First-principles data

Compound, Symmetry, System, Method, Result
1T-TaS2, -, "Ge_Ta center, 1 in 9", rVV10, mean density of states in a window of roughly ±0.4 eV centred on EF 0.409 states/eV per atom
Ga5AlPSb5, "P1, No. 1", -, r2SCAN, a-axis length 4.270 Å; unit-cell parameter b 7.390 Å; unit-cell parameter c 11.27 Å